DFT-PBE predicts that HfWTa2Si4 (Pm) has a volume per atom of 15.6 A^3/atom.
DFT-PBEsol gives Sr2BiTaO6 (R-3) a total (electronic + ionic) dielectric constant of 121.8.
DFT-PBEsol gives AlGa3N4 (P-43m, cubic) a total (electronic + ionic) dielectric constant of 9.9.
WC predicts that Ti7CN6 (R-3m, rhombohedral) has an average DOS within approximately ±0.4 eV of the Fermi level of 0.386 states/eV per atom.
DFT-PBE predicts that Ta3Al5 (Pmmm, orthorhombic) ((010) biaxial strain, ε_∥ = +2.4%, ε_⊥ = 0) has an average DOS within approximately ±0.2 eV of the Fermi level of 0.505 states/eV per atom, a strain energy per atom of 17.99 meV/atom and an average of the two in-plane principal stresses (tension taken as positive) of 6.950 GPa.
PBE+U predicts that Sr3CoPtO6 (Cc, monoclinic) has a maximum local spin moment of 2.690 μB.
optB88-vdW predicts that Cu2CdSnO4 (P4mm, tetragonal) (remark: doubtful) has a magnetization M of 0.00 Bohr magnetons per atom.
DFT-PBE gives In3SbP2 (I-4m2) (-0.5% biaxial strain in the (110) plane) a lowest zone-centre optic mode frequency (negative when imaginary) of 41.67 cm-1.